Simulation summary

Calculations on one impact of a neutral 5 eV H atom on rearranged a-Si3N4 slab with NH2 and NH species (incident along the normal, aimed at a point 0.1 Å from the highest Si atom, on a line that passes 0.60 Å from H 0.7 Å above the top and 0.66 Å from N at the top, slab at 0 K) with r2SCAN molecular dynamics (remark: not checked against measurements; a longer run might end differently; one trajectory, not a mean; a learned potential made the glass) yield a relaxed depth of the H that stays, relative to the highest host atom, positive downward of -0.2 angstrom, a number of slab bonds broken and not re-formed between the remaining atoms after relaxation of 0.00 and a number of new slab bonds among the atoms that stay, after relaxing of 0.00.